First-principles data

(110)-oriented monoclinic Sr3In4Ge2 surface (C2/m), 4.3 Å thick layer by HSE06 → theoretical band-gap energy 0.00 eV
trigonal Ca2SnTe3 (P-3m1) by HISS → theoretical band-gap energy 1.97 eV
monoclinic MoReS3Se (Cm) by HSE06+D3(BJ) → theoretical band-gap energy 0.00 eV
(100)-oriented tetragonal Pd4Ag3Ga surface (I4/mmm), 8.3 Å thick layer by HSE06 → theoretical band-gap energy 0.00 eV
(100)-oriented tetragonal Ta3Mo5 surface (I4/mmm), 9.0 Å thick layer by HSE06 → theoretical band-gap energy 0.00 eV
(11-20)-oriented rhombohedral Hf2InN surface (R3m), 6.4 Å thick layer by r²SCAN → theoretical band-gap energy 0.00 eV
Zr6C3O2 (C2/m) by LDA → theoretical band-gap energy 0.00 eV
Ir2CoZn (R3m), (11-20) surface, 8.1 Å film by BEEF-vdW → theoretical band-gap energy 0.00 eV
(110)-oriented tetragonal FeRhPd surface (P4/nmm), 3.8 Å thick layer by PBEsol+SOC → theoretical band-gap energy 0.00 eV
Hf2ZrNbN3 (R3m), (11-20) surface, 4.8 Å film by PBEsol → theoretical band-gap energy 0.00 eV
RbMo3Se3 (P63/m) by HSE06 → theoretical band-gap energy 0.00 eV
monoclinic Sc4FeGa (C2/c) by LDA → theoretical band-gap energy 0.00 eV
AuAgSb (F-43m), (110) surface, 4.5 Å film by HSEsol → theoretical band-gap energy 0.00 eV
Ba3PbCa4Te8 (I4/mmm) by HSE06 → theoretical band-gap energy 2.49 eV
Sr2PtIn6 (P-3m1), (10-10) surface, 5.7 Å film by HSE06 → theoretical band-gap energy 0.00 eV
orthorhombic Rb2NaBi (Cmcm) by HSE06 → theoretical band-gap energy 0.36 eV
(010)-oriented orthorhombic zinc metasilicate surface (Pnc2), 14.4 Å thick layer by HISS → theoretical band-gap energy 5.80 eV
monoclinic Zn2In4SeS7 (Pm) by LDA → theoretical band-gap energy 0.26 eV
orthorhombic manganese orthogermanate (Pbam) by r2SCAN+rVV10 (remark: not the ground state) → theoretical band-gap energy 0.69 eV
orthorhombic LiMnZrS4 (Imma) by LDA → theoretical band-gap energy 0.00 eV
(100)-oriented orthorhombic Ti2NbAl3 surface (Cmmm), 9.9 Å thick layer by optB86b-vdW → theoretical band-gap energy 0.00 eV
monoclinic Y4O2I3Br (Cm) by HSE06+D3(BJ) → theoretical band-gap energy 0.30 eV
(001)-oriented tetragonal HfZr2CN2 surface (I4/mmm), 13.8 Å thick layer by MS0 → theoretical band-gap energy 0.00 eV
(010)-oriented brannerite UTi2O6 surface, 5.6 Å thick layer by EV93 (remark: doubtful) → theoretical band-gap energy 0.00 eV
orthorhombic ScPdIn2 (Cmcm) by r²SCAN → theoretical band-gap energy 0.00 eV
(110)-oriented tetragonal Pd2Au2Al surface (I4/mmm), 8.2 Å thick layer by PBEsol → theoretical band-gap energy 0.00 eV
tetragonal ZrTi3Au4In8 (I4/mmm) by PBEsol → theoretical band-gap energy 0.00 eV
(100)-oriented monoclinic CoNi2Si6 surface (C2/m), 7.6 Å thick layer by r²SCAN → theoretical band-gap energy 0.00 eV
Sr2CaAl7 (P-4m2) by HSE06 → theoretical band-gap energy 0.00 eV
(010)-oriented monoclinic Cu2CdSiS3Se surface (Cm), 11.6 Å thick layer by HISS → theoretical band-gap energy 2.95 eV
Ni3Sn2Sb (Cmcm), (100) surface, 17.7 Å film by PBEsol → theoretical band-gap energy 0.00 eV
(010)-oriented monoclinic FrAsH surface (C2/m), 5.7 Å thick layer by HSEsol → theoretical band-gap energy 1.16 eV